* bare Ru(0001) surface versus an amorphous Si3N4 surface with 4.3 NH2 per nm² and 4.3 NH per nm², initial uptake of bis(ethylcyclopentadienyl)ruthenium after the inhibitor thiophene (100 Pa; a layer with a one-molecule gap in each cell wherever it stays), precursor at 10 Pa: transition-state theory on rev-vdW-DF2//r2SCAN+rVV10 (no better than guessing on published processes) (remark: this method missed its lab check on sticking probabilities; first steps on ideal surfaces, not a film's selectivity; one patch of a glass that a learned potential made; the slab has a lower form; this approach missed its lab check on selectivity; uptake on Ru(0001) may be too high; uptake on Si3N4 is rough) log10 uptake rate on Ru(0001) minus log10 uptake rate on Si3N4 at 150 °C 23.6, log10 uptake rate on Ru(0001) minus log10 uptake rate on Si3N4 at 250 °C 19.1, log10 uptake rate on Ru(0001) minus log10 uptake rate on Si3N4 at 350 °C 16.0